First-principles data

crystal	space group	case	functional	remark	result
PtNiAl2	P4/mmm, #123	-	RPA@r²SCAN	-	enthalpy of formation -0.78 eV atom⁻¹
Ag2InBSe4	I-4, #82	-	DFT (PBEsol)	-	lowest zone-center optical phonon frequency (negative if imaginary) 18.33 1/cm; average lattice thermal conductivity at 300 K 0.734 W/m-K; c-axis lattice thermal conductivity at 300 K 0.649 W/m-K; direction-averaged lattice contribution to the thermal conductivity at 300 K with every element isotopically pure 0.739 W/m-K
Cd4Cl3FAt4	I-42m, #121	-	PET-MAD-S 1.6+D3(BJ) (machine-learned potential)	-	atomic volume 28.2 A^3/atom
MgLa2Y	P4mm, #99	-	hybrid DFT (HSE06)	without LO-TO splitting	maximum zone-center phonon frequency (no LO-TO splitting) 213 1/cm
Al4N3P	P3m1	-	DFT (PBEsol)	-	atomic volume 12.5 A^3/atom
In2Al2NP3	Amm2, #38	(001) in-plane biaxial strain of -3%	PBEsol+D3(BJ)	-	energy relative to the unstrained structure 12.48 meV per atom; average of the two in-plane principal stresses (tension taken as positive) -3.502 GPa
CaCo2O6	P-31m, #162	+0.75% uniaxial deformation along [11-20]	PET-OMat-S (machine-learned potential)	without LO-TO splitting	maximum zone-center phonon frequency (no LO-TO splitting) 624 1/cm
SrMgC2O6	R-3, #148	(0001) in-plane biaxial strain of +1%	DFT (r2SCAN)	without LO-TO splitting	maximum zone-center phonon frequency (no LO-TO splitting) 1446 1/cm